Simulation summary

CCSD(T)//ωB97X-D3(BJ) predicts that the gas-phase dissociative electron attachment e⁻ + BH2(NHMe) → BH(NHMe) + H⁻ (remark: not checked against measurements) has a reaction threshold energy from thermochemistry at 0 K of 3.80 eV.

r2SCAN+rVV10//rev-vdW-DF2 predicts that CH3CH* → CH3* + CH* over the Si-terminated (011) facet of RhSi (MnP-type structure, b < a < c) (remark: not checked against measurements) has a reaction energy for separately adsorbed reactants and products of 0.26 eV.